DFT results

Within r2SCAN+D3(BJ), a Sc3ZnGa3Ge2(10-10) slab [No. 189] (d_slab = 17.6 Å) is found to have a work function Φ of 3.43 eV.
Within DFT (PBEsol), a (100)-oriented surface of Ta2Si (ditantalum silicide) [No. 62] (d_slab = 16.8 Å) is found to have a work function Φ of 3.81 eV.